Computed values

| formula | system | functional | remark | result |
|---|---|---|---|---|
| amorphous Ga-Zn-O with Ga:Zn = 1:2 | metal with a share of the trapped electrons at an O vacancy holding one H (charge -1; with two electrons trapped on metals) | HSE06 ΔSCF on r²SCAN geometries | not checked against measurements; a learned potential made the glass; without the cell's charged background, about 0.2 eV higher per unit of positive charge; some sites include a lasting rearrangement of the glass; most sites are probably less stable than at charge +1 | average Ga 2p binding energy shift for 4 sites occupied by Ga, with respect to the Ga average in the defect-free film -0.54 eV; lowest Ga 2p chemical shift from the mean gallium binding energy in the defect-free film (4 sites where the atom is gallium) -0.76 eV; Eb(Ga 2p, highest of 4 Ga sites) − Eb(Ga 2p, defect-free film mean) -0.22 eV |
| ferroelectric orthorhombic HfO2 | carbon-on-oxygen substitution next to a fluorine-on-oxygen substitution, in its lowest form at each charge | DD-r²SCAN | not checked against measurements | V_rel (q = -1, EF = VBM) 7.4 Å3; relaxation volume in charge state -1 with the Fermi level at the conduction band minimum 5.6 Å3; dE_f/dε_∥ ((001) biaxial strain, tension positive, charge state -1, EF = E_VBM) -114 meV/%; first derivative of the defect formation energy with respect to tensile strain, [100] uniaxial stress, q = -1, Fermi level pinned at the top of the valence band -1 meV/% |
| gaseous HfCl2 | name: hafnium dichloride | ωB97M-V//ωB97X-D3(BJ) | - | Hf 5d contribution to the orbital occupied by the extra electron at the optimized anion geometry 90 %; Hf 6s contribution to the orbital occupied by the extra electron at the optimized anion geometry 4 %; proportion of the additional electron's orbital in the relaxed negative ion not described by the free atoms' occupied shells 6 %; rms radius of the added electron's orbital at the anion equilibrium geometry 1.5 Å |
| loss of one H atom from adsorbed CH2C(CH)OH to the Ru(10-15) surface, leaving CH2C(CH)O* and H* | - | RPBE//rev-vdW-DF2 | - | energy barrier for the surface reaction from the adsorbed initial state 0.45 eV |